DFT results

Crystal  System  Theory  Remark  Log10 of the rate of crossing the barrier in s⁻¹ (from the gas at 1 Torr, per free site, 25 °C)  Log10 of the rate of crossing the barrier in s⁻¹ (from the gas at 1 Torr, per free site, 250 °C)  Log10 of the rate of crossing the barrier in s⁻¹ (from the gas at 1 Torr, per free site, 600 °C)  Log10 of the rate constant of crossing the barrier in s⁻¹ (from the adsorbed state, 25 °C)  Log10 of the rate constant of crossing the barrier in s⁻¹ (from the adsorbed state, 250 °C)
Si(111) with a full layer of H, one on each top Si atom  etch step (*Si)2SiF2 + HCl(g) → (*Si)SiClF2 + *SiH (HCl breaking the Si-Si back bond; once the site has reacted with 1 HF), cell area 1.15 nm²  transition-state theory on HSE06-D3(BJ)//r2SCAN+rVV10  r2SCAN+rVV10 missed its lab check on barriers  -19.4  -9.9  -4.8  -13.5  -2.8